NbSbO5 in Cc (-2.4% biaxial strain in the (001) plane) was studied in WC, where its calculated min. direct gap equals 2.220 eV. trigonal ordered MoS1.5Te0.5 in #156 (+1.5% uniaxial strain along [0001], other dimensions held) was studied in B3LYP, where its calculated min. direct gap equals 1.758 eV.